Crystal  Symmetry  Case  Theory  Remark  Result
Ag2Au2Sn  P4/mbm  197Au Mössbauer spectrum  DFT (r2SCAN)  -  Au Mössbauer ΔE_Q -0.91 mm/s; V_zz at the Au nucleus -7.75 ×10²¹ V/m²; η_Q(Au) 0.82
NiCu intermetallic  Pnma  -  r²SCAN with spin–orbit coupling  -  magnetocrystalline anisotropy K 0.13 MJ/m³; MCA energy 0.018 meV per magnetic atom; μ₀H_a 1.2 T; magnetic hardness parameter 1.49; upper limit of the energy product 15 kJ/m³
Sc2GeSe4  Fd-3m  Ge on Se's site  hybrid DFT (HSE06)  -  E(+/0) - E_VBM 0.22 eV; E_CBM - E(+/0) 1.03 eV; E(0/-) - E_VBM 0.67 eV; E_CBM - E(0/-) 0.57 eV; E(-/2-) - E_VBM 0.81 eV; E_CBM - E(-/2-) 0.44 eV
cubic PrN (100) deposited on monoclinic Bi2Se3O10 (100)  -  -  r²SCAN+rVV10 with HSE06 band edges  4f levels left out; this method missed its lab check  conduction band offset (PrN relative to Bi2Se3O10) -0.34 eV
Ti3Co2Ag  P4/mmm  -  r²SCAN with spin–orbit coupling  -  Ag orbital magnetic moment (spin quantization axis along a) -0.003 μ_B
strontium iridium oxide Sr3Ir2O7  P2/c  Ir-193 Moessbauer spectrometry  DFT (r2SCAN)  -  Ir Mössbauer ΔE_Q 3.47 mm/s; V_zz at the Ir nucleus 22.2 ×10²¹ V/m²; η_Q(Ir) 0.27
double perovskite PtMgLa2O6  -  substitutional Ca impurity at the La site, under the most favorable growth conditions for the defect  r²SCAN with HSE06 band edges  further charges may be stable  defect formation energy at the valence band maximum (q = 0) 0.91 eV; defect formation energy at the valence band maximum (q = -1) 1.53 eV
tetragonal BaTiO3  P4mm  Hf on Ba's site  DD-RSH-CAM  further charges may be stable; By its imaginary polar vibration the perfect crystal would distort at 0 K, and these numbers are for the undistorted form; this method failed its lab check on such levels  E_CBM - E(2+/+) 0.75 eV
Cu2YLaO2S2  P4mm  -  r²SCAN with spin–orbit coupling  -  thermopower S (undoped, a direction, 900 K) -594 μV/K; Seebeck coefficient along c at zero doping and T = 900 K -806 μV/K
cobalt tin boride Co21Sn2B6  Fm-3m  -  DFT (r2SCAN)  -  maximum phonon frequency 566 1/cm; width of the widest forbidden frequency range between phonon bands 111 1/cm
β-Mo2HfO8  -  substitutional Al impurity at the Hf site  r²SCAN with HSE06 band edges  -  E(3+/2+) - E_VBM 0.26 eV
tetragonal ZnSnAs2 (100) deposited on cubic InAs (100), lattice match 3  -  -  r²SCAN+rVV10 with HSE06 band edges  not checked against measurements  valence band offset (ZnSnAs2 relative to InAs) 0.12 eV